Calculated properties

crystal; system; theory; remark; result
Al3Sc; B step edge (close-packed, triangular microfacet) on the (111) face, L12 structure, unreconstructed, one layer high, from the vicinal (221) surface with terraces 8.3 Å wide, second lowest-energy edge termination in PBEsol at midway chemical potentials, whose least coordinated atom is Al with 7 neighbours, with 0.33 fewer Sc atoms per period than the crystal and its terraces would have; RPBE on rescaled PBEsol geometries; the same calculation in r2SCAN+rVV10 missed its lab check; "step formation energy per period (chemical potentials midway between the pure elements' limits) 588 meV; step formation energy per length (chemical potentials midway between the pure elements' limits) 100.6 meV/Å; step formation energy per period (Al-rich, at pure Al's chemical potential) 299 meV; step formation energy per period (Sc-rich, at pure Sc's chemical potential) 878 meV"
gas-phase dissociative electron attachment e⁻ + GaCl2(dmp) → GaCl2⁻ + dmp; dmp: 3-dimethylaminopropyl; B2GP-PLYP-D3(BJ)//ωB97X-D3(BJ); not checked against measurements; thermochemical threshold energy at 0 K 1.23 eV